At the DFT (LDA) level, a neutral N vacancy (VN) (site 3 of 3) in In₂Lu₃N₅ (C2/m) (30-atom cell, from the pure elements) (remark: doubtful) shows a defect formation enthalpy ΔHf of 3.39 eV.

According to HSE06@PBE, Al replacing Ga (AlGa) (site 4 of 4) in Ga₄TeSeS₂ (P3m1) (1 in 16) has a computed width of the largest electronic gap close to EF of 1.013 eV and a computed highest occupied to lowest unoccupied eigenvalue gap of 1.013 eV.

According to MACE-MPA-0 (machine-learned potential), Al₂InYO₆ (R3) has a Voigt–Reuss–Hill shear modulus of 78.01 GPa, a VRH-averaged elastic modulus E of 203.8 GPa, a highest Γ-point phonon frequency of the simulation cell of 671.5 cm-1, a Poisson's ratio (Voigt–Reuss–Hill average) of 0.306, a longitudinal sound speed in the polycrystalline material of 7.319 km/s and a S-wave velocity of the polycrystalline material of 3.870 km/s.

According to PET-OMat-S (machine-learned potential), TiKPBr (R3m) has a heat of formation of -0.93 eV/atom.